crystal & case & method & remark & reaction energy of the ligand uptake step [eV] \\
\hline
amorphous ZrF4 & reaction Zr(CH3)3* + F* + Al(CH3)3(g) → Zr(CH3)4* + AlF(CH3)2(g) at a top Zr atom (originally bonded to 6 F), 1.39 nm² cell & ωB97M-V//r²SCAN+rVV10 & not checked against measurements; one site of one small amorphous model & 1.67 \\
SnF₄(001) & reaction SnBr* + F* + SiBr4(g) → SnBr2* + SiFBr3(g) at a top Sn atom (originally bonded to 6 F), 1.65 nm² cell & r²SCAN+rVV10 & not checked against measurements; a state may be metastable & 0.07 \\